Calculations on TlY2GaS4 [R-3m] with DFT-r2SCAN yield an effective mass of electrons of 1.32 mₑ. With DFT-r2SCAN, we obtain for Ba3Pb5S8 [R3m] an effective mass of electrons of 0.41 mₑ. With DFT-r2SCAN, we obtain for double perovskite Cs2AgAsCl6 [Fm-3m] an effective mass of electrons of 0.36 mₑ. Calculations on MgSb2O6 [P312] with DFT-r2SCAN yield an effective mass of electrons of 0.26 mₑ. Calculations on ScI3 (scandium(III) iodide) [P6_3/mmc] with r2SCAN+rVV10 yield an effective mass of electrons of 0.98 mₑ. Calculations on Ca3MgSi2 [Pmn2_1] with r2SCAN+rVV10 yield an effective mass of electrons of 0.37 mₑ. Calculations on PbBi2S4 [Imma] with r2SCAN+rVV10 yield an effective mass of electrons of 0.15 mₑ. With DFT-r2SCAN, we obtain for Tl2CdO2 [P-3m1] an effective mass of electrons of 0.22 mₑ.